Simulation summary

Crystal  Space group  Case  Theory  Remark  Result
Al8Pt4IrCo  C2/m, monoclinic  -2.4% biaxial strain parallel to (010)  PET-OMAD-S (machine-learned potential)  -  elastic strain energy 18.02 meV atom⁻¹; ⟨σ_∥⟩ (tension positive) -8.436 GPa
Pb3BaS4  Cmmm, orthorhombic  -  AM05  without LO-TO splitting  maximum zone-center phonon frequency (no LO-TO splitting) 245 cm⁻¹